First-principles data

compound & symmetry & case & theory & remark & substitution energy [eV] \\
\hline
Hf4C2SbAs & P-6m2 & Nb substituting for Hf (site 1 of 2), 1 in 16 & rev-vdW-DF2 & doubtful: it includes the strain energy of another functional's geometry & 0.60 \\
triclinic ordered Sn$_{0.375}$Ge$_{0.625}$Se$_{0.125}$Te$_{0.875}$ & P1 & P-on-Te substitution ($\mathrm{P_{Te}}$) (site 2 of 7), 1 out of 14 & hybrid DFT (HSE06) & doubtful: it includes the strain energy of another functional's geometry & 0.75 \\
InGa5P3As3 & P3m1 & Er substituting for In, 1 in 4 & DFT (PBEsol) & - & -0.98 \\
Ti2VCN2 & I4/mmm & Ni substituting for V, 1 in 5 & hybrid DFT (HSE06) & doubtful & 3.10 \\
moissanite-6H (silicon carbide) & - & Mg-on-Si substitution ($\mathrm{Mg_{Si}}$) (site 3 of 3), 1 out of 24 & PET-OMat-S (machine-learned potential) & - & 3.91 \\
strontium ferromolybdate & I4/m, No. 87 & vanadium replacing Mo, 1 in 4 & DFT (r2SCAN) & - & -1.44 \\
trigonal BaSbAs & P3m1 & Si-on-As substitution ($\mathrm{Si_{As}}$), 1 out of 9 & r²SCAN+rVV10 & - & 0.98 \\
orthorhombic NiZr$_{3}$O & Cmcm & Ge-on-Ni substitution ($\mathrm{Ge_{Ni}}$), 1 out of 6 & N12 & - & -0.73 \\
Mg7In & C2/m & Zn substituting for In, 1 in 4 & DFT (PBEsol) & - & 0.48 \\
orthorhombic Ga$_{2}$GeO$_{5}$ & Pnnm & P-on-O substitution ($\mathrm{P_{O}}$) (site 2 of 4), 1 out of 20 & MACE-MPA-0+D3(BJ) (machine-learned potential) & - & 5.15 \\
monoclinic ZnAg$_{2}$SiO$_{4}$ & Pc & Re-on-Zn substitution ($\mathrm{Re_{Zn}}$), 1 out of 4 & hybrid DFT (HSE06) & doubtful: two programs disagree under PBEsol & 3.86 \\
D022 titanium trialuminide & I4/mmm & Au-on-Ti substitution ($\mathrm{Au_{Ti}}$), 1 out of 9 & DFT (r2SCAN) & - & 1.73 \\
LaFI$_{2}$ & - & Ba-on-La substitution ($\mathrm{Ba_{La}}$) in a sheet, 1 out of 9 & DFT (r2SCAN) & - & 2.30 \\
trigonal Ga$_{4}$In$_{2}$P$_{5}$As & P3m1 & Cd-on-Ga substitution ($\mathrm{Cd_{Ga}}$) (site 2 of 4), 1 out of 16 & r²SCAN+rVV10 & - & 1.36 \\
tetragonal Sc$_{2}$LaO$_{4}$ & I4$_{1}$/amd & Lu-on-Sc substitution ($\mathrm{Lu_{Sc}}$), 1 out of 8 & DFT (r2SCAN) & - & 0.12 \\
tetragonal CuAg$_{2}$AsS$_{4}$ & I$\bar{4}$ & Pb-on-Ag substitution ($\mathrm{Pb_{Ag}}$) (site 1 of 2), 1 out of 8 & DFT (r2SCAN) & - & 0.64 \\
Ag3PSe4 & Pmn21 & Al substituting for Ag (site 2 of 2), 1 in 12 & DFT (r2SCAN) & - & -0.55 \\
monoclinic AlWO$_{4}$ & C2/m & Zr-on-Al substitution ($\mathrm{Zr_{Al}}$), 1 out of 6 & DFT (r2SCAN) & doubtful: the cell's symmetry or starting geometry may have kept it from a lower structure & 0.65 \\
monoclinic ordered In$_{0.5}$Ga$_{0.5}$S$_{0.125}$Se$_{0.875}$ & Cm & Sn-on-Ga substitution ($\mathrm{Sn_{Ga}}$) (site 1 of 4), 1 out of 8 & HSE06+D3(BJ) & doubtful: it includes the strain energy of another functional's geometry & 1.60 \\
tetragonal Al$_{4}$Cu$_{4}$La$_{3}$ & I$\bar{4}$2m & Ni-on-Cu substitution ($\mathrm{Ni_{Cu}}$), 1 out of 12 & r²SCAN+rVV10 & doubtful: it includes the strain energy of another functional's geometry & -0.20 \\
tetragonal BiCa$_{8}$Sb$_{5}$ & I$\bar{4}$ & Sn-on-Sb substitution ($\mathrm{Sn_{Sb}}$) (site 1 of 2), 1 out of 10 & optB86b-vdW & doubtful: it includes the strain energy of another functional's geometry & 1.17 \\
InVO4 & Cmcm & Sc substituting for V, 1 in 6 & SOGGA & doubtful: it includes the strain energy of another functional's geometry & 3.67 \\
trigonal In$_{3}$CuCo & P3m1 & Al-on-In substitution ($\mathrm{Al_{In}}$) (next to 3 Co and 3 Cu), 1 out of 18 & r²SCAN+rVV10 & - & -0.52 \\
trigonal ordered Ga$_{0.125}$Al$_{0.875}$Sb & P3m1 & Ti-on-Al substitution ($\mathrm{Ti_{Al}}$) (site 3 of 7), 1 out of 21 & DFT (PBEsol) & - & 1.17 \\
trigonal Si$_{3}$CGe$_{2}$ & P3m1 & Sn-on-Ge substitution ($\mathrm{Sn_{Ge}}$) (site 1 of 2), 1 out of 8 & r²SCAN+rVV10 & doubtful: it includes the strain energy of another functional's geometry & 1.23 \\
tetragonal ordered Mg$_{0.2}$Hg$_{0.4}$Zn$_{0.4}$Se & I$\bar{4}$m2 & In-on-Zn substitution ($\mathrm{In_{Zn}}$), 1 out of 10 & DFT (r2SCAN) & doubtful & 0.82 \\
hexagonal Sn$_{2}$NiY$_{6}$ & P$\bar{6}$2m & Pb-on-Sn substitution ($\mathrm{Pb_{Sn}}$), 1 out of 6 & r²SCAN+SOC & - & 0.25 \\
tetragonal ordered InP$_{0.5}$As$_{0.25}$Sb$_{0.25}$ & I$\bar{4}$ & Ge-on-As substitution ($\mathrm{Ge_{As}}$), 1 out of 5 & MS1 & doubtful: it includes the strain energy of another functional's geometry & 1.29 \\
tetragonal RhNb & P4/mmm & Mo-on-Rh substitution ($\mathrm{Mo_{Rh}}$), 1 out of 16 & hybrid DFT (HSE06) & doubtful & 1.76 \\
monoclinic GaTi$_{4}$Ge$_{7}$ & C2 & Pb-on-Ge substitution ($\mathrm{Pb_{Ge}}$) (site 1 of 5), 1 out of 28 & SOGGA & doubtful: it includes the strain energy of another functional's geometry & 1.71 \\
zinc-blende InSb & F-43m & Au substituting for In, 1 in 16 & MACE-MPA-0 (machine-learned potential) & - & 0.28 \\
rhombohedral Pt$_{2}$Te$_{3}$ & R$\bar{3}$m & Sb-on-Pt substitution ($\mathrm{Sb_{Pt}}$) (next to 3 Pt and 3 Te), 1 out of 16 & DFT (r2SCAN) & doubtful: it includes the strain energy of another functional's geometry & 1.43 \\